DFT results

crystal, symmetry, system, functional, remark, surface energy [J/m²]
NiSi, Pmmn, "(001) surface, 18.7 Å film", DFT-r2SCAN, doubtful: it includes the strain energy of another functional's geometry, 2.0